First-principles data

At the GGA-PBEsol level, Br4 Pb1 Sr1 (space group No. 123) shows a formation energy of -1.65 eV per atom. According to LDA, Ca4 Cs2 K1 Rb1 Sb4 (space group No. 107) has a formation energy of -0.87 eV per atom. According to LDA, K2RbNbO4 (space group I-4) (remark: doubtful: it includes the strain energy of another functional's geometry) has a formation energy of -2.42 eV per atom. According to WC, Si4 Ti3 Zr1 (space group No. 6) has a formation energy of -0.86 eV per atom.